## LaScO3 [P63/mmc], +3% uniaxial strain along [0001], other dimensions held
MACE-MPA-0 (machine-learned potential) results
energy relative to the unstrained structure: 8.276 meV/atom
longitudinal stress in uniaxial tension (+) or compression (−): 5.553 GPa

## GeSe$_2$Sn, 2D sheet, +4.5% in-plane biaxial strain
r2SCAN+rVV10 results
electron affinity: 3.8 eV

## tetragonal CoFe$_9$Pd$_2$ [P4/mmm, #123], biaxially strained by -0.75% in the (001) plane
EAM (force field) results
energy relative to the unstrained structure: 0.715 meV/atom
mean biaxial stress (tension positive): -1.258 GPa

## cubic GePb [F$\bar{4}$3m, #216], in the unit cell of PbSn
PBE results
elastic modulus C$_{44}$: 15.40 GPa

## Au2In3Ag [R3m]
PET-OMAD-S (machine-learned potential) results
remark: without LO-TO splitting
top zone-centre optical mode: 149 cm⁻¹

## trigonal HgS$_4$Zn$_3$ [P3m1, #156]
Stillinger-Weber (force field) results
arithmetic mean of the Voigt and Reuss shear moduli: 25.24 GPa
isotropic Young's modulus in the Voigt–Reuss–Hill (VRH) scheme: 68.72 GPa
elastic modulus C$_{11}$: 119.3 GPa
elastic modulus C$_{12}$: 63.65 GPa
elastic modulus C$_{13}$: 63.62 GPa
elastic modulus C$_{33}$: 123.9 GPa

## hexagonal Ga$_2$SeTe [P$\bar{6}$m2, #187], under an applied pressure of 1 GPa
r2SCAN+D3(BJ) results
V/N: 26 A^3/atom

## rhombohedral AlN$_2$Sc [R$\bar{3}$m, #166]
PBEsol results
arithmetic mean of the Voigt and Reuss shear moduli: 160.3 GPa
isotropic Young's modulus in the Voigt–Reuss–Hill (VRH) scheme: 391.2 GPa
elastic modulus C$_{11}$: 474.9 GPa
elastic modulus C$_{12}$: 127.6 GPa
elastic modulus C$_{13}$: 95.18 GPa

## C1b MnPtSn
r2SCAN results
magnetic moment per atom: 1.3 μB per atom
expt.: saturation moment per atom = 1.17 μB (ground state)

## rhombohedral Cu$_7$Mo$_6$ [R$\bar{3}$m, #166], biaxially strained by +1% in the (0001) plane
LDA (VWN) results
DOS near E$_F$ (about ±0.4 eV): 0.828 states/eV per atom

## orthorhombic AlGaHf$_2$ [Cmmm, #65], biaxially strained by +2% in the (010) plane
PBE results
DOS near E$_F$ (about ±0.2 eV): 0.760 states/eV per atom
energy relative to the unstrained structure: 6.911 meV/atom
mean biaxial stress (tension positive): 3.173 GPa

## GaTe, sheet
LDA results
ionisation energy: 5.4 eV